DFT results

With BEEF-vdW, we obtain for GeNb2SiTa (Pmc21) (remark: doubtful: it includes the strain energy of another functional's geometry) an E_form of -0.51 eV atom⁻¹.
Calculations on Al (Pa-3) with GGA-PBEsol yield a reflectance (589 nm) of 94.41 %, a n at 589 nm of 0.759, a k (589 nm) of 7.157, a n at 193 nm of 0.087 and a k (193 nm) of 2.159. Experimentally, Al (Fm-3m) has a refractive index of 1.24 (at 650 nm, bulk metal).
With HSE, we obtain for HfO6Pb2Ti (P4/mmm) (P4/mmm configuration, 67% heteroatomic pairs) a calculated bandgap energy of 3.35 eV.
Calculations on Al2Ga3InN6 (R3) ((11-20) in-plane biaxial strain of -2%) with r²SCAN yield a calculated direct band gap of 2.560 eV.
Calculations on Ga2Na2SeTe3 (Fmm2) ((010) in-plane biaxial strain of +1.2%) with DFT-LDA (remark: doubtful: the gap is so narrow that the bands may be inverted) yield a directionally averaged hole effective mass (harmonic mean) of 0.482 m_0.
With GGA-PBEsol, we obtain for Hf4Fe4Ir2Rh2AlIn3 (Fmm2) a cell volume per atom of 15.2 A^3/atom.
With LAK, we obtain for Mg2N4SiTi (Pmn21) a calculated bandgap energy of 3.38 eV.
Calculations on Co2O3 (Ia-3) (constrained to the Mn2O3 lattice) with GGA-PBEsol (remark: without LO-TO splitting) yield a highest phonon wavenumber at q = 0 (without LO–TO splitting) of 512 1/cm.
With r²SCAN, we obtain for Cu2EuNi (R3m) a net spin moment of 1.76 Bohr magnetons per atom.
Calculations on CoPtRhTa (Pmmm) (uniaxial strain ∥ [001]: +0.5%) with PBEsol+SOC yield a density of states N(E) averaged over approximately E_F ± 0.2 eV of 0.541 states/eV per atom, a largest atomic spin magnetic moment of 0.672 μ_B and a highest atom-resolved orbital moment m_L in absolute value of 0.018 μ_B.
Calculations on W2MoVTe8 (P3m1) with HSE (remark: doubtful) yield a calculated bandgap energy of 0.48 eV.
Calculations on In2N5Sc2Y (I4/mmm) with PET-OMat-S (machine-learned potential) yield a frequency of the lowest Γ-point optical mode (negative values denote imaginary frequencies) of 89.18 1/cm.
Calculations on Ge2Nb2W (P4/mbm) with SOGGA yield a calculated bandgap energy of 0.00 eV.
Calculations on Al6As5P (R3) with GFN1-xTB (tight binding) yield a bulk modulus of 67 GPa.
With r2SCAN+D3(BJ), we obtain for Se2Ti (R-3m) ((0001) in-plane biaxial strain of +0.8%) a lattice strain perpendicular to the (0001) planes of -0.386 %.
Calculations on InPd (Pm-3m) with SCAN+rVV10 yield a density of states N(E) averaged over approximately E_F ± 0.2 eV of 0.307 states/eV per atom and an avg. Fermi velocity v_F of 11.21 10⁵ m/s.